{"formula": "TaTi(010) surface", "sg": "#65", "case": "11.5-Å-thick slab", "xc": "DFT (PBEsol)", "WF [eV]": 4.66}
{"formula": "TaLiO3(010) surface", "sg": "#63", "case": "11.3-Å-thick slab", "xc": "DFT (PBEsol)", "WF [eV]": 5.35}